Simulation summary

Formula & Symmetry & Functional & Peak figure of merit with electrons at 600 K for the lattice scaled from 300 K \\
\hline
Hg₂S₃Zn & #36 & derived from AMSET without the carriers' screening of phonons (r²SCAN's bands fitted to HSE06's, with spin-orbit coupling), and from the phonons' Boltzmann equation (r²SCAN) & 0.379 \\
Cd2ZnTe3 & Cc & derived from AMSET without the carriers' screening of phonons (r²SCAN's bands fitted to HSE06's, with spin-orbit coupling), and from the phonons' Boltzmann equation (r²SCAN+rVV10) & 0.152 \\
FeSbSe & #14 & derived from AMSET without the carriers' screening of phonons (r²SCAN's bands fitted to HSE06's, with spin-orbit coupling), and from the phonons' Boltzmann equation (r²SCAN+rVV10) & 0.352 \\
BiInS₃ & #11 & derived from AMSET without the carriers' screening of phonons (r²SCAN's bands fitted to HSE06's, with spin-orbit coupling), and from the phonons' Boltzmann equation (r²SCAN+rVV10) & 0.18 \\
BaMg2P2 & P-3m1 & derived from AMSET without the carriers' screening of phonons (r²SCAN's bands fitted to HSE06's, with spin-orbit coupling), and from the phonons' Boltzmann equation (r²SCAN+rVV10) & 0.234 \\
AgGa₂LiS₄ & #82 & derived from AMSET without the carriers' screening of phonons (r²SCAN's bands fitted to HSE06's, with spin-orbit coupling), and from the phonons' Boltzmann equation (r²SCAN) & 0.134 \\
half-Heusler AlLiSi & - & derived from AMSET without the carriers' screening of phonons (r²SCAN's bands fitted to HSE06's, with spin-orbit coupling), and from the phonons' Boltzmann equation (r²SCAN) & 0.214 \\
Mg₂Te₃Zn & #9 & derived from AMSET without the carriers' screening of phonons (r²SCAN's bands fitted to HSE06's, with spin-orbit coupling), and from the phonons' Boltzmann equation (r²SCAN) & 0.0498 \\